Calculated properties

Task: estimate the r2SCAN meta-GGA result for YCo (#62).
Answer: E_form -0.09 eV/atom

Q: What does r2SCAN meta-GGA give for Sr2MgZn4Si3 (#115)?
A: The E_form is -0.33 eV/atom.

Q: What does r2SCAN meta-GGA give for SrBiBS4 (#11)?
A: The E_form is -1.02 eV/atom.

Q: What does r2SCAN meta-GGA give for NbMo3 (#123)?
A: The E_form is -0.09 eV/atom.

Task: estimate the r2SCAN meta-GGA result for DyNiGe3 (#65).
Answer: E_form -0.61 eV/atom

Q: What does r2SCAN meta-GGA give for SrIr (Cmcm)?
A: The E_form is -0.33 eV/atom.

Task: estimate the r²SCAN+rVV10 result for C15H18N2O4 (#2).
Answer: E_form -0.18 eV/atom

Task: estimate the r²SCAN+U result for Cs2KCu2F7 (I4/mmm).
Answer: E_form -2.48 eV/atom